Simulation summary

When bis(tert-butylimido)bis(dimethylamido)molybdenum adsorbed on a full inhibitor layer of ethanol (bound by EtOH + OH* → C2H5O* + H2O; 5.4 per nm²) on amorphous Al2O3 surface bearing 7.2 OH groups per nm² (in-plane cell area 1.11 nm², pressure of the gas 10 Pa) is calculated with transition-state theory on HSE06-D3(BJ)//r²SCAN+rVV10 (remark: not checked against measurements; crowded by its periodic images; one patch of a glass that a learned potential made; the slab has a lower form; with estimated vibrations), the log10 of the equilibrium fractional coverage by the intact molecule at 250 °C, ignoring reactions is -8.2.

When tetrakis(dimethylamido)hafnium adsorbed on a full inhibitor layer of thiophene (bound by thiophene → C4H3S* + ½ H2; 4.7 per nm²), less one molecule per cell, on bare Cu(111) surface (in-plane cell area 1.48 nm², pressure of the gas 10 Pa) is calculated with transition-state theory on optB88-vdW//r²SCAN+rVV10 (remark: not checked against measurements; with estimated vibrations), the log10 of the equilibrium fractional coverage by the intact molecule at 250 °C, ignoring reactions is -6.3.

When WF6 adsorbed on amorphous SiO2 with 4.1 OH per nm² (1.45 nm² cell, gas at 10 Pa) is calculated with transition-state theory on r²SCAN+rVV10 (remark: not checked against measurements; one patch of a glass that a learned potential made; the slab has a lower form), the log10 of the equilibrium fractional coverage by the intact molecule at 250 °C, ignoring reactions is -7.1.

We ran transition-state theory on HSE06-D3(BJ)//r²SCAN+rVV10 on N,N-dimethylaniline adsorbed on a-Si3N4 slab terminated by NH2 (4.3 nm⁻²) and NH (4.3 nm⁻²) (in-plane cell area 1.16 nm², pressure of the gas 10 Pa) (remark: not checked against measurements; one patch of a glass that a learned potential made; the reference surface relaxed to a lower form; the slab has a lower form) and found that its log10 of the equilibrium fractional coverage by the intact molecule at 250 °C, ignoring reactions is -5.6.

When (2,4-dimethylpentadienyl)(ethylcyclopentadienyl)ruthenium adsorbed on bare TiN(100) surface (in-plane cell area 1.16 nm², pressure of the gas 10 Pa) is calculated with transition-state theory on rev-vdW-DF2//r²SCAN+rVV10 (remark: not checked against measurements), the log10 of the equilibrium fractional coverage by the intact molecule at 250 °C, ignoring reactions is -5.5.

When tetrakis(dimethylamido)hafnium adsorbed on a full inhibitor layer of diethyl sulfide (bound by Et2S → C2H5S* + C2H5*; 2.7 per nm²), less one molecule per cell, on bare W(110) surface (in-plane cell area 1.48 nm², pressure of the gas 10 Pa) is calculated with transition-state theory on optB88-vdW//r²SCAN+rVV10 (remark: not checked against measurements; with estimated vibrations), the log10 of the equilibrium fractional coverage by the intact molecule at 250 °C, ignoring reactions is -5.4.

When MoO2Cl2 adsorbed on a full inhibitor layer of pivalic acid (bound by tBuCOOH → C5H9O* + O* + ½ H2; 2.6 per nm²) on bare Mo(110) surface (in-plane cell area 1.54 nm², pressure of the gas 10 Pa) is calculated with transition-state theory on optB88-vdW//r²SCAN+rVV10 (remark: not checked against measurements; it binds more strongly between the inhibitors; with estimated vibrations), the log10 of the equilibrium fractional coverage by the intact molecule at 400 °C, ignoring reactions is -9.4.

When tetrakis(dimethylamido)hafnium adsorbed on a full inhibitor layer of benzenethiol (bound by PhSH + OH* → C6H5S* + H2O; 4.2 per nm²), less one molecule per cell, on amorphous HfO2 surface bearing 6.7 OH groups per nm² (in-plane cell area 1.19 nm², pressure of the gas 10 Pa) is calculated with transition-state theory on optB88-vdW//r²SCAN+rVV10 (remark: not checked against measurements; one patch of a glass that a learned potential made; with estimated vibrations), the log10 of the equilibrium fractional coverage by the intact molecule at 250 °C, ignoring reactions is -5.0.

When HfCl4 adsorbed on a full inhibitor layer of butanethiol (bound by BuSH + OH* → C4H9S* + H2O; 4.1 per nm²), less one molecule per cell, on amorphous MoO3 slab with a surface OH density of 4.1 per nm², modeling the native oxide on molybdenum (in-plane cell area 1.46 nm², pressure of the gas 10 Pa) is calculated with transition-state theory on rev-vdW-DF2//r²SCAN+rVV10 (remark: not checked against measurements; one patch of a glass that a learned potential made; with estimated vibrations), the log10 of the equilibrium fractional coverage by the intact molecule at 250 °C, ignoring reactions is -3.0.

We ran transition-state theory on rev-vdW-DF2//r²SCAN+rVV10 on (cyclopentadienyl)tris(dimethylamido)hafnium adsorbed on a full inhibitor layer of butylamine (bound by BuNH2 → C4H10N* + ½ H2; 2.5 per nm²), less one molecule per cell, on bare Ru(0001) surface (in-plane cell area 1.57 nm², pressure of the gas 10 Pa) (remark: not checked against measurements; with estimated vibrations) and found that its log10 of the equilibrium fractional coverage by the intact molecule at 250 °C, ignoring reactions is -2.4.

When MoCl5 adsorbed on a full inhibitor layer of acetylacetone (enol) (bound by Hacac → C5H7O2* + ½ H2; 2.7 per nm²) on bare Co(0001) surface (in-plane cell area 1.47 nm², pressure of the gas 10 Pa) is calculated with transition-state theory on rev-vdW-DF2//r²SCAN+rVV10 (remark: not checked against measurements; each molecule is taken to wait as the bound ion; the adsorbed precursor is ionized, so this holds only at about one per cell; the inhibitors move aside, over an unknown barrier; with estimated vibrations), the log10 of the equilibrium fractional coverage by the intact molecule at 400 °C, ignoring reactions is -5.0.

When tetrakis(dimethylamido)hafnium adsorbed on a full inhibitor layer of trimethoxy(propyl)silane (bound by Si(nPr)(OMe)3 → SiC6H15O3* + ½ H2; 1.8 per nm²), less one molecule per cell, on bare Pt(111) (1.67 nm² cell, gas at 10 Pa) is calculated with transition-state theory on optB88-vdW//r²SCAN+rVV10 (remark: not checked against measurements; with estimated vibrations), the log10 of the equilibrium fractional coverage by the intact molecule at 250 °C, ignoring reactions is 0.0.

We ran transition-state theory on rev-vdW-DF2//r²SCAN+rVV10 on MoCl5 adsorbed on a full inhibitor layer of bis(dimethylamino)dimethylsilane (bound by SiMe2(NMe2)2 + 2 H* → SiC4H13N* + C2H7N; 2.0 per nm²), less one molecule per cell, on amorphous WO3 with 4.1 OH per nm² (a model of tungsten's native oxide) (1.46 nm² cell, gas at 10 Pa) (remark: not checked against measurements; one patch of a glass that a learned potential made; with estimated vibrations) and found that its log10 of the equilibrium fractional coverage by the intact molecule at 400 °C, ignoring reactions is -2.0.

We ran transition-state theory on optB88-vdW//r²SCAN+rVV10 on butanethiol adsorbed on Si(100)-(2×1), with one Cl on each dimer atom (1.18 nm² cell, gas at 10 Pa) (remark: not checked against measurements) and found that its log10 of the equilibrium fractional coverage by the intact molecule at 250 °C, ignoring reactions is -8.6.

We ran transition-state theory on optB88-vdW//r²SCAN+rVV10 on aniline adsorbed on Cu2O(100) surface bearing 5.6 bridging OH groups per nm², representing the native oxide of copper (in-plane cell area 1.43 nm², pressure of the gas 10 Pa) (remark: not checked against measurements) and found that its log10 of the equilibrium fractional coverage by the intact molecule at 250 °C, ignoring reactions is -5.3.